DFT-HSE06 predicts that a neutral O vacancy in RhPdO2 (space group R-3m) (28-atom cell) has a density of states within about 0.4 eV of the Fermi level of 0.112 states/eV per atom.

DFT-HSE06 predicts that Hf₂WTiO₈ (space group C2) has a density of states within about 0.4 eV of the Fermi level of 0.061 states/eV per atom, a spin polarisation near the Fermi level of 96.99 % and a largest spin moment on one atom of 0.683 μB.

DFT-HSE06 predicts that Ta₆Mo₅Co (space group Immm) has a density of states within about 0.4 eV of the Fermi level of 0.472 states/eV per atom.

DFT-r2SCAN gives a neutral H vacancy (site 2 of 2) in K3H2GeNO3 (space group P-1) (40-atom cell) a net spin moment of the cell of 1 μB and a largest spin moment on one atom of 0.288 μB.